Simulation summary

1. Pd2YCa2 in P4/mbm, #127: r2SCAN d_NN(Pd–Pd) 2.79 Å, minimum Y–Pd interatomic distance 2.93 Å, minimum Ca–Pd interatomic distance 3.10 Å
2. Sr2CuFeO6 in Fm-3m: r2SCAN+U ΔH_f -1.92 eV atom⁻¹
3. In3AuCa3Ge2 in P-62m, #189: r2SCAN incompressibility 59 GPa
4. CaAgIn in P-62m: r2SCAN PDOS(E_F) of calcium 3d orbitals per eV per atom of Ca 0.53, PDOS(E_F) of silver 4d orbitals per eV per atom of Ag 0.044, PDOS(E_F) of indium 5s orbitals per eV per atom of In 0.046, PDOS(E_F) of indium 5p orbitals per eV per atom of In 0.66
5. bayerite aluminum hydroxide: r2SCAN+rVV10 valence-band density-of-states effective mass 14 m₀, N_V (300 K) 1.3e+21 per cm³, VB1–VB2 splitting 0.00 eV
6. Ca2EuSbO6 in Pc: r2SCAN energy above the hull (EAH) 2 meV/atom, cohesive energy per atom 5.34 eV atom⁻¹, calculated density 5.63 g cm⁻³, formation energy per atom including spin-orbit coupling -2.753 eV atom⁻¹
7. GaZn3Au7 in C2/m, #12: r2SCAN average Bader charge of Au -0.38 e, average Bader charge of Zn 0.65 e, average Bader charge of Ga 0.71 e
8. PuTlS2 in P63/mmc, #194: r2SCAN+rVV10 ΔH_f -1.51 eV atom⁻¹